With HSE, we obtain for BaLaMg2 (space group P4/mmm) a lowest optical phonon at the zone centre (negative if imaginary) of -31.04 cm⁻¹.
With SevenNet-0 (machine-learned potential), we obtain for RuNi (space group P4/nmm, no. 129) a volume of 12.2 Å³ per atom.